First-principles data

Calculations on a substitutional Ti impurity at the Hf site (3-fold site) in hexagonal Hf4CrN3 (hafnium chromium nitride) (space group P63/mmc, #194) (with 4.17% titanium) with PBEsol yield a density of states within about 0.4 eV of the Fermi level of 0.464 states/eV per atom, a spin polarisation near the Fermi level of 3.32 %, a net spin moment of the cell of 7.578 μB and a largest spin moment on one atom of 2.475 μB.
Calculations on the (100) surface of monoclinic La2AlSi (lanthanum aluminum silicide) (space group P21/m, #11) (11.7 Å thick layer) with WC yield a theoretical band gap of 0.0 eV.
Calculations on a substitutional As impurity at the S site (site 1 of 6) in monoclinic LaYb3S6 (lanthanum ytterbium sulfide) (space group P21/m, #11) (1/24 substitution) with mBEEF (remark: doubtful: it includes the strain energy of another functional's geometry) yield a substitution energy of 9.4 eV.
Calculations on monoclinic Mg5RhHg intermetallic (space group C2/m, #12) with r2SCAN yield a volume of 20 Å³ per atom.